Simulation summary

| compound | system | functional | remark | transition-state energy relative to the isolated neutral dangling bond and gas-phase HF [eV] |
|---|---|---|---|---|
| an In dangling bond (backed by two As and one O) near the interface of Al2O3 on In-terminated InAs(001) | 0.7 Å into the InAs from interface 2, the lower cation-terminated (001) face of InAs against Al2O3, total charge 0, reaction: among the atoms of In• + HF, a step that breaks In-As and F-H and forms In-O, In-H and Al-F | LC-ωPBE | one path at one site in one model; a more direct path may be much lower; not checked against measurements | 1.05 |